DFT results

crystal, symmetry, case, functional, remark, result
Ta (tantalum metal), "Im-3m, no. 229", "[111] tensile test at a constant confining pressure of 4 GPa, other stresses relaxed, stress and strain measured from the hydrostatically compressed state", DFT-r2SCAN, -, true tensile stress (at 1% tensile strain) 2.07 GPa; true tensile stress (at 2.5% tensile strain) 5.21 GPa; true tensile stress (at 5% tensile strain) 9.89 GPa; true tensile stress (at 7.5% tensile strain) 12.7 GPa; true tensile stress (at 8.8% tensile strain) 12.8 GPa
RuAl (ruthenium monoaluminide), "Pm-3m, no. 221", "under uniaxial tension along [110], all other stress components relaxed", DFT-PBEsol, -, true tensile stress (at 15% tensile strain) 31.5 GPa
Ru, Fm-3m, "in tension along [100], other stresses relaxed", RPBE, past the first instability in r2SCAN, true tensile stress (at 22.5% tensile strain) 44.0 GPa; true tensile stress (at 25% tensile strain) 43.8 GPa; true tensile stress (at 27.5% tensile strain) 43.4 GPa; true tensile stress (at 30% tensile strain) 42.8 GPa
Si3N4 (trisilicon tetranitride), "P63/m, no. 176", "β-Si3N4-type phase, tensile loading in the [2-1-13] direction, all other stresses zero", RPBE, -, true tensile stress (at 1% tensile strain) 2.86 GPa; true tensile stress (at 2.5% tensile strain) 7.15 GPa; true tensile stress (at 5% tensile strain) 14.2 GPa; true tensile stress (at 7.5% tensile strain) 20.9 GPa; true tensile stress (at 10% tensile strain) 27.2 GPa; true tensile stress (at 12.5% tensile strain) 32.8 GPa